Computed values

Crystal, Case, Theory, Remark, C_Q (e²qQ/h) of ¹¹⁵In [MHz], Asymmetry parameter η of the electric field gradient tensor
low-density amorphous InGaZnO4 (5.24 g/cm³), "In atom (bonded to 5 O; 3.98 Å from the defect) at an O vacancy (charge +2; the missing O was bonded to 1 Ga and 2 Zn; nearest metals Zn at 1.9 Å, Zn at 2.0 Å, Ga at 2.2 Å, Zn at 3.3 Å and Ga at 3.5 Å)", DFT (r2SCAN), "such values missed their lab check, which had only other elements; a learned potential made the glass", -153, 0.73